Calculated properties

We ran DFT (r2SCAN) on Ag substituting for Mg (site 3 of 3) in Mg5ZnO6 (R3) (1 in 20) and found that its net magnetic moment of the simulation cell (spin only) is 1 μ_B and its largest local magnetic moment (spin contribution) is 0.382 μ_B.

We ran DFT (PBEsol) on F substituting for O (4-fold site) in LiO2 (P21/c) (1 in 32) (remark: doubtful: the cell isn't fully relaxed) and found that its net magnetic moment of the simulation cell (spin only) is 0.805 μ_B and its largest local magnetic moment (spin contribution) is 0.345 μ_B.

When Mo substituting for Hf (MoHf) (next to 1 Hf, 12 Mn and 3 Nb) in Hf₃NbMn₈ (P3m1) (1 in 9) is calculated with DFT (PBEsol) (remark: doubtful), the net magnetic moment of the simulation cell (spin only) is 3.804 μ_B.

We ran BEEF-vdW on Nb substituting for Ti (NbTi) in MgZrTiO₅ (Cmc2₁) (1 in 6) (remark: doubtful) and found that its net magnetic moment of the simulation cell (spin only) is 0.395 μ_B and its largest local magnetic moment (spin contribution) is 0.243 μ_B.

When Zn substituting for Ga (ZnGa) in GaAl₃P₃Sb (P3m1) (1 in 4) is calculated with DFT (r2SCAN) (remark: doubtful: the moment doesn't fit the electron count, so bands are partly filled on this k-mesh), the net magnetic moment of the simulation cell (spin only) is 0.556 μ_B and the largest local magnetic moment (spin contribution) is 0.072 μ_B.

We ran WC on Se substituting for Bi (SeBi) (site 2 of 2) in barium bismuthate (R3) (1 in 8) and found that its net magnetic moment of the simulation cell (spin only) is 1 μ_B and its largest local magnetic moment (spin contribution) is 0.143 μ_B.

When Cr substituting for vanadium (Cr_V) in calcium metavanadate (C2/m) (16.7% Cr) is calculated with TASK, the net magnetic moment of the simulation cell (spin only) is 1 μ_B and the largest local magnetic moment (spin contribution) is 1.151 μ_B.

When Sn substituting for As (SnAs) in ScAsS₃ (Pnma) (1 in 8) is calculated with DFT (LDA) (remark: doubtful: the moment doesn't fit the electron count, so bands are partly filled on this k-mesh), the net magnetic moment of the simulation cell (spin only) is 0.742 μ_B and the largest local magnetic moment (spin contribution) is 0.198 μ_B.